Crystal  Symmetry  Case  Functional  Remark  Result  lab value
MgScPdNi  F-43m  V_Pd[0] center, 32-atom cell  GGA-PBEsol  -  DOS within ~0.4 eV of E_F 0.620 states/eV per atom  -
Sr₂Ir₃PtGa₄  P-4m2  Al_Ga center (site 1 of 3), 1 in 16  HSE06  -  ΔE_sub -0.4 eV  -
SrAu₃Sn₃  Pmmn  (001) surface, 9.5 Å film  HSE06  -  theoretical energy gap 0.0 eV  -
YFe₂Ge₂  I4/mmm  (100) surface, 7.9 Å film  CHGNet 0.3.0 (machine-learned potential)  -  specific surface energy 1.0 J/m2  -
CsRhSe₂  R-3m  -  r²SCAN  doubtful  electron effective mass 0.33 m_e  -
CaAu₂GaAl  I-4m2  (100) surface, 8.3 Å film  GGA-PBEsol  -  work function φ 4.0 eV  -
W₅Cr  C2/m  (110) surface, 8.9 Å film  LDA  -  work function φ 4.3 eV  -
Sc₂Ag₂Al  Cmmm  (110) surface, 8.4 Å film  GGA-PBEsol  -  work function φ 3.3 eV  -
MgScAu₂  -  (110)-oriented slab, about 9 Å thick, with Cu for the outermost Au  GGA-PBEsol  -  work function φ 3.5 eV  -
TiMnCoGa  F-43m  Ga_Ti[0] center, 32-atom cell  GGA-PBEsol  -  DOS within ~0.4 eV of E_F 0.973 states/eV per atom; spin polarization ratio near the Fermi energy -42.66 %; net spin magnetisation per cell 8.282 Bohr magnetons; largest on-site spin moment 1.855 Bohr magnetons  -
Sr₂MoW₃S₁₂  C2  -  mBEEF  doubtful: it includes the strain energy of another functional's geometry  ΔE_mix vs. C2/m SrW₂S₆ and C2/m SrMo₂S₆ -1.677 meV/atom  -
Zr₃TaS₈  R-3m  two-dimensional (2D) nanosheet, 1 layer  r2SCAN+D3(BJ)-ATM  -  formation energy -1.6 eV per atom  -
PbSnSeTe  R-3m  S_Te center (next to 6 Sn), 1 in 8  HSE06  doubtful: the cells may differ in a second way, such as a distortion that only some of them made, so their differences needn't come from the stated change  theoretical largest energy gap near the Fermi level 0.530 eV; theoretical gap between the highest occupied and lowest unoccupied levels 0.530 eV  -
Fe₈N  I4/mmm  -  HSE06  -  DOS within ~0.2 eV of E_F 0.349 states/eV per atom; spin polarization ratio near the Fermi energy -30.20 %; largest on-site spin moment 3.080 Bohr magnetons  ordered moment 2.8 μB (α'', powder, for Fe, 298 K, average over Fe sites, approximate, neutron diffraction)
CaZn₃Ga  I4mm  -  HISS  -  DOS within ~0.4 eV of E_F 0.325 states/eV per atom  -
Ta₂MoPt  P4/mmm  -  HSE06  -  DOS within ~0.4 eV of E_F 0.626 states/eV per atom  -
In7GaS8  Pm  Si substituting for In (site 5 of 5), 7.14% Si  HSE06  -  theoretical largest energy gap near the Fermi level 1.921 eV; theoretical gap between the highest occupied and lowest unoccupied levels 0.000 eV  -
Mg₂RhAu  P4/mmm  (110) surface, 9.1 Å film  MS-B86bl  doubtful: it includes the strain energy of another functional's geometry  specific surface energy 1.3 J/m2  -
FeAg2ZnO4  P2/m  neutral Ag vacancy (site 1 of 2), 32-atom cell  GGA-PBEsol  -  DOS within ~0.4 eV of E_F 0.364 states/eV per atom; spin polarization ratio near the Fermi energy -60.54 %; net spin magnetisation per cell 8.82 Bohr magnetons; largest on-site spin moment 1.724 Bohr magnetons  -
Sr₃Mg₂Al₄  C2/m  (010) surface, 9.6 Å film  r²SCAN  -  work function φ 3.3 eV  -
SnGeO4  Pmmm  (100) surface, 7.6 Å film  r²SCAN  -  ionisation energy 6.8 eV  -
Mg2NbAs3  Cmc21  -  r²SCAN  doubtful: a reported test of magnetic order or of stability may not show what is said of it  lattice parameter along the a axis 13.76 angstrom; unit-cell parameter c 5.341 angstrom  -
Rh₂Sb  Pnma  V_Sb[0] center, 24-atom cell  r²SCAN  -  average nearest-neighbor outward relaxation at the defect site -0.081 angstrom; displacement d_max of the most displaced host atom 0.601 angstrom  -
VIn₂AlO₆  R3  Mn_V center, 1 in 4  r²SCAN  -  theoretical largest energy gap near the Fermi level 1.371 eV; theoretical gap between the highest occupied and lowest unoccupied levels 0.000 eV  -